Computed values

[r²SCAN] copper zinc tantalum oxide CuZn2Ta2O8 (C2/c, #15): local magnetic moment on Cu = 0.71 μB
[r²SCAN] YAu2Ga2 (I4/mmm): mean atomic volume = 19.7 A^3/atom
[r²SCAN] Pt2CaGeSi (P4/nmm, #129): imaginary part of the interband dielectric function at 3 eV = 7.0, imaginary part of the interband dielectric function at 5 eV = 6.7
[r2SCAN+rVV10] cesium neptunium tin sulfide Cs3Np3SnS8 (R-3m, #166): NN Sn–S separation = 2.72 Å, NN Np–S separation = 2.78 Å, NN Cs–S separation = 3.48 Å
[r2SCAN+rVV10] Sr2CePaP4 (P2/m): NN Pa–P separation = 2.77 Å, NN Ce–P separation = 2.92 Å, NN Sr–P separation = 3.04 Å
[r²SCAN] platinum zinc arsenide Pt5ZnAs (P4/mmm, #123): mean atomic volume = 15.7 A^3/atom
[r2SCAN+U] potassium uranium zirconium oxide K3U2ZrO9 (P3m1, #156): occupation n_3p per K atom = 6.0, centre of gravity of the occupied K 3p states with respect to the top of the valence band = -12.66 eV, occupation n_6d per U atom = 1.6, centre of gravity of the occupied U 6d states with respect to the top of the valence band = -3.89 eV, occupation n_5f per U atom = 2.5, centre of gravity of the occupied U 5f states with respect to the top of the valence band = -2.27 eV
[r²SCAN] NH4ZrSnF7 (Pmna, #53): magnitude of the Zr quadrupole coupling constant = 16.2 MHz, highest zero-field quadrupole resonance frequency of the Zr nuclei = 4.52 MHz, Vzz(Sn) = -20.7 ×10²¹ V/m², Sn quadrupolar asymmetry parameter ηQ = 0.19
[r²SCAN] La6NiSn2 (Fm-3m): Fermi-level DOS projected onto La 5d orbitals (per eV per La atom) = 0.94, Fermi-level DOS projected onto La 4f orbitals (per eV per La atom) = 0.13, Fermi-level DOS projected onto Ni 3d orbitals (per eV per Ni atom) = 0.51, Fermi-level DOS projected onto Sn 5s orbitals (per eV per Sn atom) = 0.009, Fermi-level DOS projected onto Sn 5p orbitals (per eV per Sn atom) = 0.16
[r2SCAN+rVV10] Y6GeSb2Se3 (C2/m): DOS(EF) (with SOC) = 0.29 per eV per atom
[r2SCAN+rVV10] C12H7NO3 (P-1): mean Bader charge on carbon atoms = 0.09 e, mean Bader charge on hydrogen atoms = 0.10 e, mean Bader charge on oxygen atoms = -0.72 e, mean Bader charge on nitrogen atoms = 0.35 e
[r2SCAN+rVV10] cesium barium tin sulfide CsBa2SnS4 (Cmcm, #63): magnitude of the Ba quadrupole coupling constant = 32.0 MHz, highest zero-field quadrupole resonance frequency of the Ba nuclei = 18.1 MHz, Vzz(Sn) = -7.90 ×10²¹ V/m², Sn quadrupolar asymmetry parameter ηQ = 0.83